Computed values

Within r2SCAN+D3(BJ), Sn4S6TeSe (Pm) is found to have a ΔEf of -0.49 eV/atom.
ZnSrBa2 (P4mm) was studied in PET-OMAD-S (machine-learned potential), where its ΔEf equals -0.06 eV/atom.
SnCu (P21/m) was studied in DFT-r2SCAN, where its ΔEf equals 0.10 eV/atom.
Cu3Ni (I4/mmm) was studied in AM05, where its ΔEf equals 0.02 eV/atom.
GaAgSe2 (P-4m2) was studied in DFT-r2SCAN, where its ΔEf equals -0.51 eV/atom. Experimentally, GaAgSe2 (I-42d) has a formation enthalpy of -239.4 kJ/mol (298 K, EMF).
Pd3VSe4 (P-43m) was studied in optB88-vdW, where its ΔEf equals -0.30 eV/atom.
Within PET-OMAD-S (machine-learned potential), AuPt (P-3m1) is found to have a ΔEf of 0.05 eV/atom.
Within DFT-HSE06, Ga2Pt3Sr (P6/mmm) is found to have a ΔEf of -1.01 eV/atom.
IrRbCs2H6 (Fm-3m) was studied in BEEF-vdW, where its ΔEf equals -0.30 eV/atom.
AgNaTe (Cmme) was studied in PBEsol+D3(BJ) (remark: doubtful: it relaxed to a cell whose proportions differ from the given one's by over 8%), where its ΔEf equals -0.24 eV/atom.
Zn2BaCs2Se4 (C2/m) was studied in mBEEF, where its ΔEf equals -1.32 eV/atom.
hexagonal SnTi3 was studied in DFT (LDA) (remark: doubtful: it includes the strain energy of another functional's geometry), where its ΔEf equals -0.33 eV/atom.
Ga2BNP2 (Cm) was studied in DFT-HSE06 (remark: doubtful: it includes the strain energy of another functional's geometry), where its ΔEf equals -0.36 eV/atom.
Within DFT-PBEsol, TiNbGe (I4/mmm) is found to have a ΔEf of -0.57 eV/atom.
Within MACE-MPA-0 (machine-learned potential), MgOsO4 (P2/c) is found to have a ΔEf of -1.72 eV/atom.
HgSbP (R3m) was studied in DFT-PBEsol, where its ΔEf equals 0.13 eV/atom.
AlTa4Si (I422) was studied in vdW-DF2, where its ΔEf equals -0.27 eV/atom.
Within PET-OMAD-S (machine-learned potential), SnMgRb2Se4 (I-4) is found to have a ΔEf of -0.95 eV/atom.
Within DFT (LDA), CdHgMgS3 (Imm2) (remark: doubtful: it includes the strain energy of another functional's geometry) is found to have a ΔEf of -0.80 eV/atom.
Ca2SbBr (R-3m) was studied in DFT-PBEsol, where its ΔEf equals -1.44 eV/atom.
Within DFT-r2SCAN, CuTi2Zr (P4/mmm) is found to have a ΔEf of -0.02 eV/atom.
Mo5W3 (P4/mmm) was studied in DFT-HSE06, where its ΔEf equals 0.00 eV/atom.
V2Nb2Ta2AsP5 (Cm) was studied in rSCAN (remark: doubtful: it includes the strain energy of another functional's geometry), where its ΔEf equals -0.94 eV/atom.
GaBr2I (P63/mmc) was studied in PET-OMat-S (machine-learned potential), where its ΔEf equals -0.47 eV/atom.